Simulation summary

Formula & Space group & Case & Functional & Minimum optical phonon frequency ω$_{min}$ at the Γ point (imaginary modes negative) [cm^-1] \\
\hline
Cu$_3$AsSe$_3$S & R3m & at 1 GPa & r2SCAN & 63.03 \\